{"formula": "Ba13W10O39", "sg": "#166", "xc": "r2SCAN", "formation energy per atom [eV per atom]": -2.82}